DFT results

WC gives a (100)-oriented surface of Al4Ba [I4/mmm] (t_film = 6.8 Å) an electron work function of 3.28 eV.

DFT (PBEsol) gives a (010)-oriented surface of Fe3Mn2 [Fmmm] (t_film = 7.8 Å) an electron work function of 4.96 eV.

DFT (PBEsol) predicts that a (11-20)-oriented surface of titanium monosulfide (TiS) [P-6m2] (t_film = 9.7 Å) has an electron work function of 3.63 eV.

DFT (PBE) gives the (10-10) surface of RuIr [P-3m1] (4.7 Å film) an electron work function of 4.91 eV.